Calculated properties

formula; space group; system; method; strain energy per atom [meV per atom]; average in-plane stress (σxx + σyy)/2 (tensile > 0) [GPa]
Ba2LaNbO6; C2/m; +0.75% biaxial strain in the (010) plane; r2SCAN; 1.144; 1.693